Simulation summary

Sb4Te3Se6 (space group P-3m1), (02-23) surface; r2SCAN+rVV10; surface energy γ 0.31 J/m2